Computed values

r²SCAN run on low-density non-crystalline InGaZnO4 (mass density 5.24 g/cm³), Ga atom (bonded to 4 O; 2.99 Å from the defect) at interstitial H (charge -1; as a hydroxyl; nearest metals Ga at 2.3 Å, Zn at 2.6 Å, Ga at 2.7 Å, Ga at 3.0 Å and In at 3.6 Å) (remark: not checked against measurements; a learned potential made the glass; metals trap two of the electrons, and in HSE06 such forms are almost never as stable as charge +1; without the cell's charged background, about 0.2 eV higher per unit of positive charge; with the core hole its sign may differ) finished: Ga 1s binding energy shift in the initial-state approximation, relative to the Ga mean in the pristine film = 0.06 eV, initial-state ΔBE(Ga 1s) vs. the same atom without the defect = 0.23 eV